With DD-r2SCAN, we obtain for N on O's site next to interstitial H in monoclinic HfO2 (P21/c) (on the O site with 3 Hf neighbours at a mean 2.08 Å, net spin 1 μB at charge +3 and 0 μB at charge +2, in a metastable form at charge +3) (remark: it has rearranged away from the named sites; one charge is never the lowest (negative U); the pair isn't bound at some charges; such values missed their lab check) a free-to-bound emission linewidth at 0 K (electron capture in charge state +3) of 0.63 eV.
Calculations on O replacing C paired with a Si monovacancy in 4H-silicon carbide (No. 186) (hexagonal C site plus cubic (k) Si site, M(q = 0) = 2 μ_B, M(q = -1) = 1 μ_B) with HSE06 (remark: such values missed their lab check) yield a free-to-bound emission linewidth at 0 K (electron capture in charge state 0) of 0.34 eV and a photoluminescence linewidth at 0 K for recombination of a valence-band hole with the defect in charge state -1 of 0.38 eV.
Calculations on Sb on Si's site next to interstitial N in diamond cubic Si (Fd-3m) (net spin 0 μB at charge +2 and 1 μB at charge +1) with HISS (remark: such values missed their lab check) yield a free-to-bound emission linewidth at 0 K (electron capture in charge state +2) of 0.06 eV.
Calculations on S replacing N in beta-silicon nitride (3-fold Si-coordinated N site, mean distance 1.73 Å, total magnetic moment 1 μB for q = 0 and 0 μB for q = -1) with HSE06 (remark: one charge is never the lowest (negative U); such values missed their lab check) yield a photoluminescence linewidth at 0 K for recombination of a valence-band hole with the defect in charge state -1 of 0.62 eV.